Computed values

We ran RPBE//r²SCAN+rVV10 on the ligand transfer O* + Hacac → O-H* + acac*, which hands acac to a top Si atom (originally bonded to 4 O) on amorphous SiO2 with 1.4 free OH per nm² (1.45 nm² cell) (remark: not checked against measurements; a higher saddle may lie on the way; a lower path may exist; one patch of a glass that a learned potential made; the barrier may be largely the molecule's release from another site; the site is in a strained three-membered ring; the surface is metastable, as it has a lower form) and found that its reaction barrier with respect to the adsorbed reactant is 1.56 eV, its ETS relative to the separated reactants is 1.18 eV and its reverse barrier is 1.17 eV.
When the etch step (*Si)GeH2Cl + HF(g) → *SiH + GeH2ClF(g) (HF breaking the last Ge-Si back bond) on H-covered Si(111) with one adatom bound to each topmost Si (in-plane cell area of 1.15 nm²) is calculated with HSE06-D3(BJ)//r²SCAN+rVV10 (remark: r2SCAN+rVV10 missed its lab check on barriers), the reaction barrier measured from the adsorbed initial state is 2.18 eV, the ETS (relative to separated reactants) is 1.89 eV and the reverse barrier height measured from the adsorbed product state is 1.93 eV.